Computed values

According to DFT-r2SCAN, F at the Σ11 (113)[1-10] STGB of Rh (fcc) (dopant on Rh site, 2.78 dopant atoms/nm²) has a minimum F-Rh internuclear distance of 2.10 Å, a net atomic charge of the F solute from Bader analysis of -0.68 e and an expansion normal to the boundary relative to the clean boundary of -0.03 Å.